1. LuV31C31H (space group Cm): r2SCAN meta-GGA calculated band gap E_g 0.00 eV
2. K2Pd6Si (space group Fm-3m), (111) surface: r2SCAN meta-GGA work function φ 3.10 eV
3. CsCo20Ge6 (space group P-3m1): r2SCAN meta-GGA average volume per atom 13.5 Å3/atom
4. La2InGe2 (space group P4/mbm): r²SCAN+rVV10 ρ 6.83 g/cm^3, energy relative to competing phases -40 meV/atom, cohesive energy E_c 4.73 eV per atom, total density of states (TDOS) at E_F 0.46 per eV per atom
5. Ca6GeO8 (210) (space group Fm-3m): r2SCAN meta-GGA γ_surf 1.11 J/m2
6. Ni2PtP (112) (space group Cmcm), slab: large: r2SCAN meta-GGA r²SCAN adsorption energy of H2O -0.70 eV, r²SCAN adsorption energy of NH3 -1.15 eV, H2O adsorption energy minus NH3 adsorption energy with the r2SCAN meta-GGA functional 0.44 eV
7. Pd2Pt4Te11 (space group P-3m1): r²SCAN+rVV10 enthalpy of formation -0.32 eV per atom
8. K3Zn4InF12 (space group Im-3m): r²SCAN+rVV10 ρ 4.53 g/cm^3, energy relative to competing phases 16 meV/atom, cohesive energy E_c 3.86 eV per atom
9. Na7EuBe8SiO4(AsO4)7 (space group P1), (010) surface: r2SCAN meta-GGA γ_surf 0.72 J/m2
10. TaPt5Si (space group P4/mmm): r2SCAN meta-GGA shear modulus 73 GPa, modulus of elasticity 200 GPa
11. Sr8O7(O2) (space group C2/c): r2SCAN meta-GGA ρ 4.94 g/cm^3, energy relative to competing phases 40 meV/atom, cohesive energy E_c 5.13 eV per atom
12. Hf3Sn (30-31) (space group P63/mmc): DFT (PBEsol) work function φ 4.10 eV
13. Ni3Cu6Ag2Au2Al6 (001) (space group I4/mmm), slab: large: r2SCAN meta-GGA O adsorption energy (r2SCAN) 1.63 eV
14. Sr7Nb2O12 (010) (space group P2/c): r2SCAN meta-GGA (remark: on (010), next to O and Sr) r2SCAN activation energy for dissociation of adsorbed H2 0.13 eV, H2 dissociation TS energy (r2SCAN) 0.00 eV, r²SCAN co-adsorption energy of adjacent H2 fragments -0.47 eV
15. Pb4BiMg2Nb3O20 (space group Cm): r2SCAN meta-GGA net spin moment 0.00 μB/atom
16. ZrTaC2 (space group R-3m): r2SCAN meta-GGA enthalpy of formation -0.89 eV per atom
17. Nb5Se4 (space group I4/m): r2SCAN meta-GGA ρ 7.60 g/cm^3, energy relative to competing phases 12 meV/atom, cohesive energy E_c 5.50 eV per atom, total density of states (TDOS) at E_F 0.53 per eV per atom
18. Nd2IrAg (space group P21/m): r2SCAN meta-GGA average volume per atom 24.8 Å3/atom
19. KRh2As2 (space group I4/mmm): r2SCAN meta-GGA shear modulus 32 GPa, modulus of elasticity 80 GPa
20. K4MgCrMo2O12 (space group P-3): r2SCAN meta-GGA net spin moment 0.00 μB/atom
21. LuScTi4Ni8Pd10 (space group P4/mmm): r2SCAN meta-GGA ρ 9.79 g/cm^3, energy relative to competing phases 49 meV/atom, cohesive energy E_c 5.00 eV per atom, total density of states (TDOS) at E_F 0.33 per eV per atom
22. TlTi4V2O4N4 (space group P21/m), treated as non-magnetic: r2SCAN meta-GGA average volume per atom 11.6 Å3/atom
23. Al6AsP5 (space group C2): r²SCAN+rVV10 net spin moment 0.00 μB/atom
24. Mn3InC (space group Pm-3m): r2SCAN meta-GGA (remark: the magnetic order is undecided) maximum magnetic moment on an individual atom 3.19 Bohr magnetons, volume magnetization μ_0M 0.00 T, absolute DOS spin polarization at E_F 0.00 %, energy change from FM to the most stable non-FM ordering -0.8 meV per magnetic atom
25. brannerite-type MgV2O6 (space group C2/m): DD-r²SCANH minimum direct energy gap less the fundamental gap with the dielectric-dependent hybrid DD-r²SCANH 0.01 eV
26. CoBO3 (space group R-3c), ion: Cu, by: interstitial, directions: 1: a search for hops corrected in HSE06 (with a learned potential, which alone relaxed some or all structures) copper interstitial migration energy along the most favorable pathway (HSE06) 0.38 eV
27. ordered NiGe0.125Si0.875 (110) (space group P-1), treated as non-magnetic: r2SCAN meta-GGA γ_surf 1.90 J/m2
28. Li4Sn (space group P213): r²SCAN+rVV10 ρ 2.59 g/cm^3, energy relative to competing phases 21 meV/atom, cohesive energy E_c 2.37 eV per atom
29. Ti9C8 (space group R-3): r2SCAN meta-GGA bulk modulus K 228 GPa
30. LiCaMgPd13Si2 (space group P4mm): r2SCAN meta-GGA average volume per atom 15.5 Å3/atom
31. GdIn17As6Se36 (space group P1): r²SCAN+rVV10 bulk modulus K 30 GPa
32. Bi5Ti2Ta15Nb2O54 (10-1) (space group P1): r2SCAN meta-GGA (remark: perhaps lowered by a distortion) γ_surf 1.07 J/m2